According to r2SCAN+rVV10, a free-standing Hf0.5Zr0.5O2 slab (parent phase: polar orthorhombic Pca21, orientation: (011), cation layers: 8) (polar axis c, Hf and Zr in alternate planes, with 3 × (O added as a peroxide) on each face per 37 Å² cell) (remark: not checked against measurements) has a spacing between cation layers 7 and 8 (counted from the polarization's positive face) of 1.645 Å.